DFT results

formula; space group; case; functional; remark; result
Lu2Ti4O11; C2/c; Nb_Ti defect, 8f site, fractional coordinates 0.03, 0.48, 0.4; r2SCAN with HSE06 band edges; -; "transition level above valence band (+1/0) 4.05 eV; transition level below conduction band (+1/0) 0.76 eV"
tetragonal double perovskite barium yttrium tantalate; -; Mg_Y defect; r2SCAN with HSE06 band edges; -; "transition level above valence band (0/-1) 0.88 eV; transition level below conduction band (0/-1) 4.19 eV"
BaHf2O5; C2/m; Mn on Hf's site, site 4i at 0.46 0 0.29; r2SCAN with HSE06 band edges; further charges may be stable; "transition level above valence band (-1/-2) 3.37 eV; transition level below conduction band (-1/-2) 1.74 eV"
zirconium tungstate (ZrW2O8); P213; W_Zr defect; r2SCAN with HSE06 band edges; further charges may be stable; "transition level above valence band (+2/+1) 3.09 eV; transition level below conduction band (+2/+1) 2.09 eV; transition level above valence band (+1/0) 3.69 eV; transition level below conduction band (+1/0) 1.49 eV; transition level above valence band (0/-1) 4.27 eV; transition level below conduction band (0/-1) 0.91 eV"
amorphous MgAl2O4; -; Cr on Mg's site, mean over sites; DFT-r2SCAN; "the same calculation in HSE06 failed its lab check; a learned potential made the glass"; "transition level above valence band (+3/+2) -0.60 eV; transition level above valence band (+2/+1) 0.49 eV; transition level above valence band (+1/0) 2.29 eV; transition level above valence band (0/-1) 4.26 eV; transition level above valence band (+3/+1) -0.05 eV"
aluminium selenide (Al2Se3); Cc; Al_i defect; DFT-HSE06; further charges may be stable; "transition level above valence band (+3/+1) 1.28 eV; transition level below conduction band (+3/+1) 1.61 eV; transition level above valence band (+1/-1) 2.40 eV; transition level below conduction band (+1/-1) 0.49 eV"
Zn3BeO4; Pmn21; Al_Zn defect, Wyckoff 4b, (x, y, z) = (0.25, 0.33, 0.5); r2SCAN with HSE06 band edges; further charges may be stable; transition level above valence band (+1/0) 3.43 eV
BaPd(PO4)2; C2/m; Pd_i defect; r2SCAN with HSE06 band edges; further charges may be stable; "transition level above valence band (+1/0) 1.96 eV; transition level below conduction band (+1/0) 0.64 eV"
tetragonal copper cadmium germanium selenide; -; Cu_Ge defect; DFT-HSE06; -; "transition level above valence band (0/-1) 0.19 eV; transition level below conduction band (0/-1) 0.66 eV; transition level above valence band (-1/-2) 0.70 eV; transition level below conduction band (-1/-2) 0.15 eV"
Hf3ZrO8; P-1; Nb_Zr defect; r2SCAN with HSE06 band edges; -; "transition level above valence band (+1/0) 3.85 eV; transition level below conduction band (+1/0) 1.66 eV; transition level below conduction band (0/-1) 1.06 eV"
ZnMo2O7; P21; Co_Zn defect; r2SCAN with HSE06 band edges; -; transition level above valence band (+3/+2) 0.09 eV
ScWN3; R3c; interstitial Sc; r2SCAN with HSE06 band edges; further charges may be stable; "transition level above valence band (+3/+1) 1.92 eV; transition level below conduction band (+3/+1) 0.52 eV"